Calculated properties

formula, space group, system, functional, remark, result
ScAl, "Pm-3m, #221", Ca-for-Al substitution (Ca_{Al}), RPBE on r²SCAN geometries, not checked against measurements, "defect formation energy of dissolved Ca, chemical potentials fixed by bulk Ca and bulk Al 2.06 eV"
otherwise adsorbate-free Si(001)-(2×1), -, "reaction F* + H* → HF(g) (recombinative desorption) at facing atoms of two dimer rows (Si-F and Ge-H), 2.36 nm² surface cell", rev-vdW-DF2//r²SCAN+rVV10, "not checked against measurements; a bare dimer is flat rather than buckled in some state; a state with two lone dangling bonds may have a lower, spin-polarized form", reaction energy to the separated products 1.95 eV
"α-cristobalite SiO2(101) with 4.9 single silanols per nm², after adding 2.5 HF per nm²", -, "one impact of a neutral 25 eV Ar atom, incident along the normal, aimed at a point 0.1 Å from the highest Si atom, on a line that passes 0.65 Å from F 0.4 Å above the top and 0.10 Å from Si 1.1 Å below the top, slab at 0 K", r²SCAN molecular dynamics, "one trajectory, not a mean", "max. Ar depth relative to the highest host atom (positive below, negative above) -0.26 Å; distance of closest approach between the projectile and any F atom 1.61 Å; distance of closest approach between the projectile and any H atom 2.45 Å; distance of closest approach between the projectile and any O atom 2.00 Å; distance of closest approach between the projectile and any Si atom 2.27 Å"
polar orthorhombic (Pca21) ZrO2 with Sr on 6.25% of the cation sites and W on 6.25% of the cation sites, -, "unstressed, one Zr28Sr2W2O64 SQS, uniform polarization inversion, polar → tetragonal → reversed polar", DFT (PBEsol), not checked against measurements; probably an upper bound, ferroelectric switching barrier 15.7 meV per formula unit
gaseous Pt(CO)3(SMe2)⁻, -, "doublet, in loosely held pieces, anion of: tricarbonyl(dimethyl sulfide)platinum", ωB97X-D3(BJ), -, Hirshfeld charge of the platinum atom -0.02 e; unpaired spin population on platinum from Hirshfeld analysis 0.17
"the aqueous conversion of [Zn(C10H8N2)(H2O)4]²⁺ (octahedral, singlet, ligand bound by 2 ring N) to [Zn(C10H8N2)(H2O)3]²⁺ (trigonal bipyramidal, singlet, ligand bound by 2 ring N)", -, "balanced by liquid water; ligand, in any protonation state: 2,2′-bipyridine", ωB97M-V/SMD//B3LYP-D4 with no outer waters, not checked against measurements, Gibbs energy change under standard-state conditions at 25 °C 7.6 kJ/mol
amorphous Ga-Zn oxide (Ga:Zn = 5:1), -, "O atom (bonded to 2 Ga and 1 Zn; 2.56 Å from the defect) at an O vacancy with one H 2.2 Å away (charge -1; as H on metal; the missing O was bonded to 2 Ga and 1 Zn; the metals nearest to the vacant site are Ga at 1.6 Å, Ga at 1.7 Å, Zn at 2.4 Å, Ga at 3.0 Å and Ga at 3.1 Å)", DFT (r2SCAN), "not checked against measurements; a learned potential made the glass; metals trap two of the electrons; without the cell's charged background, about 0.2 eV higher per unit of positive charge; with the core hole its sign may differ", initial-state contribution to the O 1s binding energy shift from the average over O atoms in the defect-free film -0.16 eV; change in the atom's initial-state O 1s binding energy on introducing the defect -0.22 eV
rutile SnO2, "P4_2/mnm, #136", "Co-for-Sn substitution (Co_{Sn}), charge -1, spin 2, about D2h symmetry, nucleus: Sn with 6 O at 2.05 to 2.09 Å, 3.68 Å from the atom with the most spin, mean of 4 alike", hybrid DFT (HSE06), the isotropic part lacks core polarization, smallest-magnitude principal value of the ¹¹⁹Sn hyperfine tensor -1.32 MHz; ¹¹⁹Sn hyperfine A-tensor eigenvalue with the second-largest absolute value -1.66 MHz; tin-119 hyperfine tensor eigenvalue with the largest absolute value -6.04 MHz
Ni2Al3, P-3m1, "Zr migration by the vacancy mechanism, on Al's site, paired with a vacancy of Al", RPBE on r²SCAN geometries, not checked against measurements; an upper bound; activation energies built on it missed their lab check, "in-plane migration barrier, (001) plane 1.30 eV; upper limit on the migration energy for diffusion in all three dimensions 1.59 eV; highest saddle-point energy for solute jumps, relative to the most stable solute–vacancy pair 0.43 eV"
"hydroxylated bixbyite Y2O3(111), with 3.1 bridging OH per nm²", -, "Al atom (in C2H6Al; bonded to 2 C, and to 2 O of the surface) of the adsorbed product of the step O-H* + AlMe3 → O-AlMe2* + CH4, coverage 0.52 per nm²", HSE06 ΔSCF on r²SCAN+rVV10 geometries, not checked against measurements; the product may have lower forms, binding-energy shift ΔEB of the Al 2p3/2 level relative to Al with 3 C neighbors in gaseous Me3Al -2.79 eV
dissociation step RhH(CO)4(ad) → RhH(CO)3(ad) + CO(ad) on Rh(111) precovered with 7.9 × 10¹⁴ CO/cm², -, surface cell area 1.01 nm², rev-vdW-DF2, this method missed its lab check on clean surfaces' barriers; a bond is so stretched that an adsorbate may be little more than its pieces; a ligand is bound by another atom than usual; a pose with a barely broken bond is lower; an adsorbed state may be short-lived; the saddle has no imaginary mode on a rigid slab, "forward barrier Ea,fwd, referenced to the adsorbed reactant 0.06 eV"
"Si(100)-(2×1), with one I on each dimer atom", -, "etch step (*Si)2(*SiI)SiI + Cl2(g) → (*Si)2SiICl + *SiICl (Cl2 breaking the Si-Si dimer bond), 1.18 nm² cell", r²SCAN+rVV10, includes the strain of a crowded layer; the saddle may be that of another motion, ZPE(TS) − ZPE(adsorbed reactant) 0.00 eV; zero-point correction to the barrier measured from the separated reactants 0.01 eV
sinoite (Si2N2O), -, "P-for-Si substitution next to a C-for-N substitution (P_{Si}–C_{N}), charge -1, spin 1/2, about C1 symmetry, nucleus: O with 2 Si at 1.60 to 1.62 Å, 3.87 Å from the atom with the most spin", hybrid DFT (HSE06), this charge is never the stable one, p-projected spin magnetization within the atom's PAW sphere 0.002 electrons
GeTe, R3m, "polar rhombohedral structure, in shear on (11-20) along [-1101], other stresses relaxed", DFT (r2SCAN), the structure may change to another form before the highest stress, stored elastic energy under 12.2% shear deformation 36.0 meV per atom; stored elastic energy under 14% shear deformation 43.4 meV per atom
interstitial O near the interface of amorphous Al2O3 on amorphous InGa3Zn2O8, -, "2.2 Å into the amorphous InGa3Zn2O8 from interface 1, bonded to 1 Al + 1 In + 1 Zn at charge +2, bonded to 2 Al + 1 Ga + 1 Zn at charge -2", hybrid DFT (HSE06), one site in one model; the defect moves or rebonds away from this site; its depth differs with its charge, "net spin moment of the cell at charge -2 0.00 μ_B; nearest-neighbour distance of the O atom (O–Al), q = -2 1.892 Å; intrinsic atomic orbital charge, O atom, q = -2 -0.96 e"
amorphous In2O3, -, "one H2 molecule, at one cell's bottleneck, in a ring of 4 In and 4 O atoms, centred 1.42 Å from the nearest atom of the undisturbed glass, closest contact H to O 1.79 Å, at the transition state", r²SCAN+rVV10, "a learned potential made the glass; for the intact gas, which may also react with the glass", maximum guest harmonic frequency in the frozen-host approximation 3950 cm^-1; rigid-host harmonic frequency ω of guest mode 2 (in descending order of frequency) 1130 cm^-1; 3rd highest harmonic eigenfrequency of the guest with the glass immobilised 750 cm^-1; 4th highest harmonic frequency of the guest (host atoms fixed) 540 cm^-1; 5th highest harmonic frequency of the guest (host atoms fixed) 460 cm^-1
gaseous MnMe(CO)4, -, name: tetracarbonyl(methyl)manganese, binary-encounter-Bethe (BEB) theory on G0W0 levels//ωB97X-D3(BJ), not checked against measurements, "kiz (Maxwellian, Te = 2 eV) 5e-16 m³/s; kiz (Maxwellian, Te = 3 eV) 3.4e-15 m³/s; kiz (Maxwellian, Te = 5 eV) 2.1e-14 m³/s; kiz (Maxwellian, Te = 10 eV) 1.2e-13 m³/s"
silyl-transfer reaction NbBr5 + Si2Cl6 → Nb(SiCl3)Br4 + SiBrCl3 in the gas phase, -, -, transition-state theory with Eckart tunneling on ωB97M-V//ωB97X-D3(BJ), not checked against measurements, log10 of the per-collision reaction probability at 100 °C in the high-pressure limit -31.3; log10 of the per-collision reaction probability at 200 °C in the high-pressure limit -26.1; log10 of the per-collision reaction probability at 300 °C in the high-pressure limit -22.7; log10 of the per-collision reaction probability at 400 °C in the high-pressure limit -20.3
monoclinic ZrO2, "P2_1/c, #14", "Ga-for-Zr substitution next to a C-for-O substitution (Ga_{Zr}–C_{O}), charge -3, on the O site with 4 Zr at 2.15 to 2.27 Å, atom: Zr with 6 O at 2.07 to 2.31 Å and 1 C at 2.18 Å, 2.2 Å from the defect", PBEsol ΔSCF on r²SCAN geometries, "such values missed their lab check, which had only other elements", ΔEB(Zr 3d) relative to the perfect crystal -1.51 eV
interstitial Cl in amorphous In-Ga oxide (In:Ga = 1:1), -, "Fermi level at the conduction band minimum, against ½Cl2", hybrid DFT (HSE06), a learned potential made the glass; not checked against measurements, σ of the defect formation energy E^f over all sampled sites for q = -1 0.30 eV
HfSiO4, I41/amd, "P on Si's site next to Ti on Hf's site, charge -3, spin 1, about C1 symmetry", PBEsol on HSE06 geometries, -, summed spin population Σρ(Hf) 0.10 electrons; summed spin population Σρ(O) 0.27 electrons; summed spin population Σρ(P) 0.02 electrons; summed spin population Σρ(Si) 0.03 electrons; summed spin population Σρ(Ti) 1.58 electrons
3C-SiC (F-43m) with Ti on 6.25% of the Si sites (3.0×10²¹ cm⁻³), -, "periodic array of neutral dopants, at the undoped r2SCAN lattice, no spin-orbit coupling", TASK on r²SCAN geometries, the same calculation in HSE06 missed its lab check, computed doping-induced band gap change between the host-like band edges 0.230 eV
near-interfacial O_i defect in an a-Al2O3/a-SiO2 stack, -, "5.5 Å inside a-SiO2 from interface 1, Si coordination number 2 (q = +1) and 2 (q = -2)", HISS, one site in one model; a metastable level in HSE06; includes a wider rearrangement of the stack; the defect moves or rebonds away from this site; not converged with the cell's size; its depth differs with its charge; the same calculation in HSE06 missed its lab check, "Et − Ev (0/-1), a-Al2O3 3.27 eV; Et − Ev (-1/-2), a-Al2O3 1.35 eV"
amorphous Ga-Zn-O with Ga:Zn = 1:2, -, "O atom (bonded to 3 Zn; 2.89 Å from the defect) at interstitial H (charge -1; as H on metal; nearest metals Zn at 1.6 Å, Zn at 1.7 Å, Zn at 2.9 Å, Zn at 3.1 Å and Ga at 3.2 Å)", HSE06 on r²SCAN geometries, such values missed their lab check; a learned potential made the glass; usually not the lowest form at this charge, nuclear quadrupole coupling constant C_Q of ¹⁷O 4.82 MHz
parallel bilayer of GaSe-type GaTe in AbbA BccB stacking, -, "stacking order: bottom → top, anions: uppercase", HSE06 on r²SCAN+rVV10 geometries, not checked against measurements, "valence band maximum with respect to the top-side vacuum level, at 0.12 of the Γ→K distance -5.351 eV; layer-projected weight of the valence band maximum (VBM) on layer 1 from the bottom 48 %; layer-projected weight of the valence band maximum (VBM) on layer 2 from the bottom 52 %; conduction band minimum at M relative to the top vacuum level -3.690 eV; fraction of the CBM state localized on layer 1 from the bottom 66 %; fraction of the CBM state localized on layer 2 from the bottom 34 %"
isolated Fe(ads) at step B (triangular microfacet) of Ag(111), -, -, transition-state theory on r²SCAN+rVV10, this method missed its lab check on barriers, Γ_hop per path for step descent at 25 °C 7300 s⁻¹; Γ_hop per path for step descent at 100 °C 380000 s⁻¹; Γ_hop per path for step descent at 250 °C 3.5e+07 s⁻¹; Γ_hop per path for step descent at 400 °C 4.2e+08 s⁻¹
Mo(110)–monoclinic HfO2(010)–Mo(110) junction with O added at an areal density of 5.6 nm⁻², -, O atom (bonded to 1 Hf at 1.97 Å and 2 Mo at 2.00 to 2.08 Å; 4.1 Å from the defect's centre; 1.2 Å outside the electrode's outer plane) at Al on Hf's site (3.3 Å into the monoclinic HfO2(010) from the electrode's outer plane) in a stack, r²SCAN ΔSCF, atoms' shifts narrowly missed their lab check; one small model of the interface; atoms move off their sites, change in the same atom's O 1s binding energy on introducing the defect 0.39 eV
amorphous In-Zn-O with In:Zn = 1:5, -, "O atom (bonded to 1 In and 3 Zn; 3.49 Å from the defect) at interstitial H (charge -1; as a hydroxyl; nearest metals Zn at 2.4 Å, Zn at 2.4 Å, Zn at 2.7 Å, Zn at 2.7 Å and Zn at 3.0 Å)", DFT (r2SCAN), "such values missed their lab check; a learned potential made the glass; it may ionize in a larger cell; metals trap two of the electrons, and in HSE06 such forms are almost never as stable as charge +1; includes a lasting rearrangement of the glass", nuclear quadrupole coupling constant C_Q of ¹⁷O -2.61 MHz; ηQ 0.43
4H-SiC, "P6_3mc, #186", "Zn in an interstitial position (Zn_{i}), 4H, charge q = 0, isotropic average", r²SCAN + T-matrix and Boltzmann transport, this method missed its lab check, defect density threshold for 10% suppression of κph at T = 300 K 2.5e+18 cm⁻³; defect density threshold for 50% suppression of κph at T = 300 K 4.2e+19 cm⁻³
theta-Al2O3, -, "N-for-O substitution next to a Hf-for-Al substitution (N_{O}–Hf_{Al}), charge -1, spin 1/2, on the Al site with 6 O at a mean 1.93 Å and the O site with 4 Al at a mean 1.93 Å, about Cs symmetry, nucleus: Hf with 1 N at 2.02 Å and 5 O at 2.04 to 2.29 Å, part of the defect and with the most spin", PBEsol on HSE06 geometries, -, ∫(ρ↑ − ρ↓) dV over the atom's Voronoi cell 0.320 electrons
near-interfacial O_i defect in an a-ZrO2/a-Al2O3 stack, -, "located 0.9 Å inside the amorphous Al2O3 layer from interface 1, coordinated by 2 Al + 1 Zr at charge +2 and by 3 Al at charge -2, Fermi level set to the amorphous ZrO2 VBM, chemical potential from the O2 molecule", HISS, one site in one model; not converged with the cell's size; its depth differs with its charge; not checked against measurements, ΔHf (q = -2) 5.51 eV
transition state for gas-phase oxidative addition of CH4 to IrH(PF3)3 to give IrH2(CH3)(PF3)3, -, on the singlet potential energy surface, ωB97X-D3(BJ), -, d(C–H) of the breaking bond 1.50 Å; MBO(C–H) for the breaking bond 0.43; forming Ir–C bond length 2.28 Å; Mayer bond order of the forming Ir-C bond 0.54; forming Ir–H bond length 1.65 Å; Mayer bond order of the forming Ir-H bond 0.52